Simulation summary

crystal  symmetry  system  theory  remark  result
wurtzite ZnO  -  rhenium at the zinc position (ReZn), minimum-energy configuration at every charge state  DFT-HSE06  not checked against measurements  transition level ε(3+/2+) measured from the VBM 2.02 eV; pressure coefficient of ε(+3/+2) − E$_{V}$ -37 meV/GPa; pressure derivative of the (+3/+2) level depth below the conduction-band minimum 53 meV/GPa
amorphous mixed oxide of indium, gallium and zinc in the atomic proportions 3:1:2  -  H atom (of a hydroxyl; nearest O at 0.993 and 1.72 Å; its O has Zn at 1.92 Å (which has 4 O), In at 2.18 Å (7 O), In at 2.57 Å (6 O)) at an O vacancy holding two H (charge +2; as one H on metal and a hydroxyl; the missing O was bonded to 1 In and 2 Zn; nearest metals Zn at 1.9 Å, Zn at 2.0 Å, In at 2.1 Å, In at 3.3 Å and Ga at 3.4 Å)  DFT-r2SCAN  such values missed their lab check, which had only other elements; a learned potential made the glass  ²H quadrupolar coupling constant (C_Q) 0.207 MHz; quadrupole asymmetry parameter η 0.08
cobalt silicide (CoSi$_{2}$)  -  open step along [11-2] on the (111) surface, C1 (fluorite) structure, non-reconstructed stepped (597) surface, whole Si-Co-Si sandwich outermost, stoichiometric one-layer steps between 13.2 Å terraces, energetically second most favourable edge in PBEsol halfway between the chemical potential limits, edge coordination down to 5 at Si  LDA on rescaled PBEsol geometries  such dipoles came out smaller than the few measured ones  step-induced dipole moment μ per edge repeat (μ > 0 lowers the work function) 0.362 D
amorphous mixed oxide of indium, gallium and zinc in the atomic proportions 3:2:1  -  O atom (bonded to 1 In and 2 Ga at 1.78 to 2.09 Å), sample 8, generated by quenching, no defect introduced  HSE06 on r2SCAN geometries  such values missed their lab check; a learned potential made the glass  C_Q(¹⁷O) 5.27 MHz
the reactant complex of the gas-phase protolysis InF3 + (CH3)2NNH2 → In(CH3N(CH3)NH)F2 + HF  -  singlet  ωB97X-D3(BJ)  -  entropy change from the isolated reactants at 298 K and 1 bar -162.4 J/(mol K); q$_{Hirshfeld}$ (first reactant fragment) -0.34 e
non-crystalline In-Zn oxide of metal composition In:Zn = 1:3  -  Zn atom (bonded to 4 O; 3.54 Å from the defect) at an O vacancy holding one H (charge -1; as H on metal; the missing O was bonded to 1 In and 3 Zn; nearest metals Zn at 1.3 Å, In at 2.0 Å, Zn at 2.1 Å, Zn at 2.3 Å and Zn at 3.1 Å)  HSE06 on r2SCAN geometries  such values missed their lab check; a learned potential made the glass; it may ionize in a larger cell; metals trap two of the electrons, and in HSE06 such forms are almost never as stable as charge +1  ⁶⁷Zn C_Q 17.6 MHz
cassiterite (SnO$_{2}$)  -  mercury at the tin position (HgSn), total magnetization (μB): 1 for q = +1, 2 for q = 0  DD-r2SCAN  such barriers missed their lab check, and real ones can be far lower  electron capture barrier E$_{b}$ (classical, CCD, initial charge state q = +1) 0.83 eV; Marcus barrier for conduction-band electron capture by the +1 charge state 1.22 eV; nonradiative hole capture barrier in the Marcus approximation, charge state 0 before capture 0.00 eV
gaseous Ni(dmap)  -  name: (1-dimethylamino-2-propoxo)nickel  G0W0@ωB97X-D3(BJ)//ωB97X-D3(BJ)  not checked against measurements  binding energy of occupied level 7 counted down from the HOMO, degenerate levels counted once 8.1 eV; binding energy of occupied level 8 counted down from the HOMO, degenerate levels counted once 8.5 eV; binding energy of occupied level 9 counted down from the HOMO, degenerate levels counted once 8.7 eV; binding energy of occupied level 10 counted down from the HOMO, degenerate levels counted once 8.8 eV; binding energy of occupied level 11 counted down from the HOMO, degenerate levels counted once 9.0 eV; binding energy of occupied level 12 counted down from the HOMO, degenerate levels counted once 9.7 eV
Fd-3m Ge_(1−x)Pb_x with x = 0.781% (3.4×10²⁰ substitutional Pb atoms per cm³)  -  periodic neutral impurities, r2SCAN lattice of the undoped host, spin-orbit coupling neglected, conduction band minimum taken at the L point  HSE06 on r2SCAN geometries  not checked against measurements; the band edge that is followed isn't the host's outermost in this method  computed bandgap of the undoped material 0.736 eV
F on N's site with added H near the interface of Al2O3 on GaN(0001)  -  interface 1 (Al$_{2}$O$_{3}$ on Ga-polar GaN(0001)), 4.7 Å into the GaN  DFT-HSE06  one site in one model; a metastable level; its depth differs with its charge; this method missed its lab check  thermodynamic charge-state transition energy (+3/+2) from the valence band top of GaN 2.59 eV; thermodynamic charge-state transition energy (+2/+1) from the valence band top of GaN 0.18 eV
Cu  Fm-3m, #225  uniaxial deformation normal to the (100) planes, Poisson effect suppressed  DFT-r2SCAN  past the first instability in r2SCAN  effective elastic modulus of the slowest sound wave at tensile strain ε = 15% -1.5 GPa
thermal ALD of Ti5Si3 on Si/Ti-terminated Ti5Si3(0001) from Ti(CH3)2Cp2, then SiCl4, then H2  -  doses: 10 Pa for 2 s then 100 Pa for 10 s then 100 Pa for 10 s, with 5 s purges  a mean-field microkinetic model on r2SCAN+rVV10//rev-vdW-DF2 (worse than guessing on published processes)  this model missed its lab check; the model has no sink for the precursor's carbon, so any that stays limits growth; some by-products' volatility is assumed; etching, with solid SiC favoured; that may be false, as this functional puts deposition too far uphill  net Si growth per cycle at 300 °C -0.28 atoms/nm²; net Ti growth per cycle at 300 °C -0.46 atoms/nm²; net Si growth per cycle at 400 °C -0.53 atoms/nm²; net Ti growth per cycle at 400 °C -0.88 atoms/nm²
the reaction N2O* → NO* + N* on Rh(111) precovered with 1.9 (Cp) per nm²  -  1.57 nm² cell  optB88-vdW//rev-vdW-DF2  not checked against measurements  energy change of the surface reaction, each species adsorbed on its own -1.71 eV
aqueous oxidation of the Si-P bond of Si(OH)3-PH2 (a cluster model of phosphorus-doped silicon) by peracetic acid  -  microsolvated by 3 additional H2O, c(etchant) = 1 mol/L, oxidation in multiple steps  ωB97M-V/SMD//B3LYP-D4  this method missed its lab check  ΔE$_{el}$(separated reactants → reactant complex) -42.1 kJ/mol; electronic energy of the first transition state relative to the separated reactants (P-O forms, O-O breaks and H transfer) 32.0 kJ/mol; electronic energy of the first intermediate relative to the separated reactants (with the bond whole after the oxidant has split) -372.6 kJ/mol; second-transition-state electronic energy ΔE measured from the isolated reactants (Si–O bond making) -356.9 kJ/mol; electronic energy of the second intermediate relative to the separated reactants (adduct after the oxidant has split) -369.7 kJ/mol; ΔE$_{elec}$ of TS3 relative to the reactant asymptote, Si-P bond rupture and 4 H transfers -358.4 kJ/mol
quartz (SiO$_{2}$)  P3$_{2}$21, #154  sulfur at the oxygen position neighboring germanium at the silicon position (SO–GeSi), charge -1, spin 1/2, about C1 symmetry, nucleus: O with 1 Si at 1.59 Å and 1 Ge at 1.81 Å, 1.81 Å from the atom with the most spin  r2SCAN on HSE06 geometries  a lower, rearranged state exists  e²qQ/h for ¹⁷O -5.37 MHz; N↑ − N↓ in the atom's Voronoi cell 0.029 electrons
Mg transport along the Σ7 symmetric tilt grain boundary of fcc Al (boundary plane (321), tilt axis [-111])  -  -  RPBE  the same calculation in r2SCAN missed its lab check; may depend on the cell's width  change in diffusion activation energy from bulk to boundary (direction of lowest activation energy) -0.09 eV; E$_{a}$,gb(min) − E$_{a}$,bulk + ΔE$_{seg}$ -0.42 eV
bare Pd(111)  -  ordered monolayer of the amine C8H19N (R-NH2 → RNH2*, R = octyl), 3.81 molecules per nm², 1 per cell  rev-vdW-DF2  this kind of calculation missed its lab check; r2SCAN+rVV10's magnetism here may be an artefact  SAM thickness (uncoated surface's top atom to molecules' top atom, H atoms excluded) 8.7 Å
Si$_{2}$Cl$_{6}$* scission to SiCl$_{2}$SiCl$_{3}$* + Cl* on Si-terminated IrSi (011) (axis convention b < a < c) precovered by 5.1 F nm⁻²  -  1.57 nm² surface supercell  harmonic transition-state theory on optB88-vdW//rev-vdW-DF2  the same calculation in rev-vdW-DF2 missed its lab check on clean surfaces' barriers; the saddle has no imaginary mode on a rigid slab; may be too fast, as any rise to the separated fragments isn't counted  base-10 logarithm of the forward reaction rate constant in s⁻¹ at 200 °C -4.1; base-10 logarithm of the forward reaction rate constant in s⁻¹ at 300 °C -1.3; base-10 logarithm of the forward reaction rate constant in s⁻¹ at 400 °C 0.6; decadic logarithm of the reactive sticking coefficient at 300 °C in the absence of blocking by the layer -12.5
insertion reaction GeCl$_{4}$ + SiHCl → GeCl$_{3}$SiHCl$_{2}$ in the gas phase  -  -  CCSD(T)//ωB97X-D3(BJ)  the same calculation in ωB97M-V missed its lab check on activation energies; its basis overbinds saddles with such heavy atoms, so the barrier is probably too low  singlet TS enthalpy relative to isolated reactants (T = 298 K) 11.1 kJ/mol
tantalum carbide (TaC)  Fm-3m, #225  calcium diffusion via vacancies, on the Ta sublattice, in a pair with one Ta vacancy  DFT-r2SCAN  -  calcium Bader net charge in the minimum-energy state 1.26 e; Ca magnetic moment in the lowest-energy configuration 0 μ_B; relaxation volume in the lowest-energy state 2.8 Å³; shortest Ca-C distance in the lowest-energy state 2.32 Å
CH$_{3}$CH(CH$_{3}$)NCHCH$_{3}$ on θ-CuAl$_{2}$(101), Al/Cu termination  -  -  rev-vdW-DF2  -  change in zero-point energy upon adsorption 0.03 eV; adsorbate net charge from Bader charge analysis -1.37 e; work function shift on adsorption at 1 adsorbate per 1.41 nm² -0.33 eV; upper end of the adsorbate's harmonic vibrational spectrum 3026 cm-1
Hf(cyclo[C(CH2)CHCHCHCH])(CH3O)(MeCp)(CH3) adsorbed on Si-terminated HfSi(210) (axes b < c < a)  -  -  RPBE//rev-vdW-DF2  the same calculation in rev-vdW-DF2 missed its lab check; an adsorbate's ring lies on the surface, and has nearly left its metal  formation energy relative to Hf(s), CH$_{4}$(g), H$_{2}$O(g) and H$_{2}$(g) 14.52 eV
bare monoclinic HfO2(001)  -  surface O atom (bonded to 2 Hf, and to Ta of the adsorbate; 0.3 Å below the adsorbate-free surface's top heavy atom) beside intact adsorbed TaCl5, coverage 0.95 per nm²  HSE06 ΔSCF on r2SCAN+rVV10 geometries  its lab check passed, but had no case like this; the surface is metastable, as it has a lower form; at best metastable, as a reacted form is lower  O 1s BE (vs. E$_{vac}$ of the adsorbate-free surface, one-point calibration to experiment) 536.58 eV; O 1s binding energy shift relative to the substrate peak 0.53 eV
a single S adatom on bare AlN(10-10)  -  -  r2SCAN+rVV10  -  shortest interatomic distance to N at the equilibrium adsorption site (lowest in energy) 1.83 Å; z$_{ad}$ − z$_{top}$(clean) at the lowest-energy site 1.51 Å; QTAIM (Bader) charge at the minimum-energy site -0.48 e; abs(m$_{s}$) of the adatom from Hirshfeld partitioning, lowest-energy adsorption site 0.00 μ_B